Formula; System; Method; Remark; Result
amorphous In2O3; "O atom (bonded to 4 In; 3.83 Å from the defect) at interstitial H (charge +1; as a hydroxyl; nearest metals In at 2.4 Å, In at 2.7 Å, In at 2.8 Å, In at 2.9 Å and In at 3.7 Å)"; DFT-r2SCAN; "such values missed their lab check; a learned potential made the glass"; "C_Q(¹⁷O) 2.04 MHz; EFG asymmetry parameter η 0.29"
monoclinic hafnium oxide; Mg at the Hf position next to a H interstitial, net magnetization 1 μB (q = -2), 0 μB (q = -3), metastable geometry for q = -2; r2SCAN + one-dimensional multiphonon theory with HSE06 coupling; "one charge is never the lowest (negative U); the pair isn't bound at some charges; one vibration describes it poorly; such values missed their lab check badly, and real capture can be far faster"; electron capture cross section by direct multiphonon emission at 300 K for the defect in charge state -2 2.3e-22 cm²
unsupported 6-cation-layer ZrO2 (001) slab cleaved from the antipolar Pbca phase; planes indexed using lattice constants 10.1, 5.3, 5.1 Å, after adsorption of 2 HF on each face of the 53 Å² cell; r2SCAN+rVV10; not checked against measurements; "mean cation–fluorine bond length for 1-fold coordinated surface fluorine 1.97 angstrom; mean net atomic charge from Bader analysis for surface fluorine bound to 1 cation -0.75 e; average metal–oxygen bond distance for surface O bonded to 2 cations 1.99 angstrom; avg. Bader charge of surface O (CN = 2) -1.28 e; average metal–oxygen bond distance for surface O bonded to 3 cations 2.10 angstrom; avg. Bader charge of surface O (CN = 3) -1.31 e"
bare AlN(10-10); recoil ejection of Al from the surface, kick 50° from the outward normal at a random open azimuth to the Al atom, which has 3 Al-N bonds to the surface and lies 0.21 Å below the highest atom, 0.93 nm² cell at 0 K, one trajectory after a recoil of 22.91 eV; r2SCAN molecular dynamics; -; "instantaneous Ek of Al in the surface-normal direction at 58.77 fs 1.63 eV; instantaneous Ek of Al in the surface-normal direction at 75.92 fs 0.99 eV; instantaneous Ek of Al in the surface-normal direction at 96.04 fs 0.77 eV"
a-In–Ga–Zn–O with cation ratio In:Ga:Zn = 3:1:1; "O atom (bonded to 2 In and 2 Zn; 3.05 Å from the defect) at interstitial H (charge +1; as a hydroxyl; nearest metals In at 2.4 Å, Zn at 2.5 Å, Zn at 2.6 Å, In at 2.6 Å and In at 2.6 Å)"; HSE06 on r2SCAN geometries; "such values missed their lab check; a learned potential made the glass; the sign means little, as η is near 1"; C_Q(¹⁷O) -2.50 MHz
polar o-phase (Pca21) Hf0.5Zr0.5O2 (111) layer between two grounded Rh (111) contacts; 6 cation planes thick, ordered alloy, fcc Rh strained to fit the film, abrupt single-domain model, polarization counted from cubic fluorite, with 1/2 O removed for each outermost cation at its top interface, at the top electrode; r2SCAN+rVV10; "this method missed its lab check; includes any change in the interface's bonding"; "electron barrier change ΔΦn upon polarization switching (away from the electrode minus toward it) -0.08 eV; effective screening length λ_eff -0.011 angstrom"
elementary step CH3OH* + * → CH3O* + H* on Ni2Al3(10-11) with Al termination; -; r2SCAN+rVV10//rev-vdW-DF2; not checked against measurements; ΔE_rxn (species adsorbed separately) -1.53 eV
RuCl2(CO)3* dissociation into RuCl2(CO)2* and CO* on O-precovered Ru(0001) (7.9 O/nm²); lateral cell area: 1.02 nm²; harmonic transition-state theory on RPBE//rev-vdW-DF2; may be too fast, as any rise to the separated fragments isn't counted; "log₁₀ of the forward rate constant kf (s⁻¹) at 200 °C 7.1; log₁₀ of the forward rate constant kf (s⁻¹) at 300 °C 8.0; log₁₀ of the forward rate constant kf (s⁻¹) at 400 °C 8.7; common logarithm of the reaction probability per surface collision from the gas phase at 300 °C, layer blocking not included -8.1"
low quartz (silica); Ge at the Si position next to Zr at the Si position, spin magnetic moments of 0 and 1 μB in charge states 0 and -1, respectively; DFT-HSE06; "the same atoms are lower as another defect; the pair isn't bound at some charges; one vibration describes it poorly; from an extrapolated curve; such values missed their lab check"; S (q = -1, from the q = 0 geometry) 120
Ni(111) (clean); band of the symmetric Mo-O stretch of O bonded to Mo and Ni (one mode per cell) at the reacting site after the step MoO2Cl2 → MoO2Cl* + Cl*, A_cell = 0.8 nm²; DFT-PBEsol; the product may have lower forms; mean length of the bonds involved in the stretch 1.757 angstrom
migration of Ge atoms through the bulk copper lattice; -; RPBE; the same calculation in r2SCAN missed its lab check; energy barrier for migration of the pair formed by Ge on a Cu site and a Cu vacancy 0.68 eV
bare GaAs(110); "surface Ga atom (bonded to 3 As, and to S of the adsorbate; 0.2 Å below the adsorbate-free surface's top heavy atom) beside the adsorbed product of the step H2S → SH* + H* (H2S dissociates at a bond to H), coverage 0.74 per nm²"; PBEsol ΔSCF on r2SCAN+rVV10 geometries; "its lab check passed, but had no case like this; the product may have lower forms"; EB(Ga 2p3/2) − EB(substrate Ga 2p3/2) -0.05 eV